Simulation summary

## tetragonal NbZrTa2Si2 (No. 107)
PBEsol results
K0: 182 GPa

## trigonal HfCr2SiC4 (No. 156)
HSE06 results
K0: 204 GPa

## monoclinic Y4Hf3ZrPb4 (No. 12)
PET-OMat-S (machine-learned potential) results
K0: 66 GPa

## tetragonal Sr2Ag2SeTeF2 (No. 99)
PBE0 results
K0: 52 GPa